Computed values

K1 Sb1 Se2 [R-3m] by MS0 (remark: doubtful) => direction-averaged hole mass mh (harmonic mean) 1.192 mₑ